Simulation summary

crystal & space group & system & method & remark & defect magnetic moment μ in the q = 0 state [μ_B] \\
\hline
hafnium oxide & Pca2$_{1}$, #29 & magnesium-titanium pair ($\mathrm{Mg_{Hf}}$–$\mathrm{Ti_{Hf}}$) & HSE06 & the host may rearrange around Mg_Hf–Ti_Hf(0) & 0 \\